DFT results

According to anisotropic Eliashberg theory in r²SCAN, YAlC (space group Cmcm) has a superconducting temperature by anisotropic Eliashberg theory in r2SCAN of 0.0 K.

At the anisotropic Eliashberg theory in r²SCAN level, Dy₂Hg₃ (space group P2₁/m) shows a superconducting temperature by anisotropic Eliashberg theory in r2SCAN of 0.3 K.

According to anisotropic Eliashberg theory in r²SCAN, SrSmAl4 (space group F-43m) has a superconducting temperature by anisotropic Eliashberg theory in r2SCAN of 0.2 K.

According to anisotropic Eliashberg theory in r²SCAN, ZrNb2C3 (space group P-3m1) has a superconducting temperature by anisotropic Eliashberg theory in r2SCAN of 8.5 K.

At the anisotropic Eliashberg theory in r²SCAN level, ThRhSn (space group P-62m) shows a superconducting temperature by anisotropic Eliashberg theory in r2SCAN of 0.0 K.

According to anisotropic Eliashberg theory in r²SCAN, ZrAs2 (space group Pnma) has a superconducting temperature by anisotropic Eliashberg theory in r2SCAN of 0.0 K.

At the anisotropic Eliashberg theory in r²SCAN level, Ba₂AuIn₅ (space group Cmcm) shows a superconducting temperature by anisotropic Eliashberg theory in r2SCAN of 0.2 K.

At the anisotropic Eliashberg theory in r²SCAN level, Ni₃Sn (space group Pmmn) shows a superconducting temperature by anisotropic Eliashberg theory in r2SCAN of 0.0 K.